Calculated properties

When a MnPd4In(211) slab (P2/m) is calculated with RPBE (remark: on (211), C next to Pd, O to In, Mn and Pd), the energy of CO2's fragments side by side in RPBE is 0.10 eV.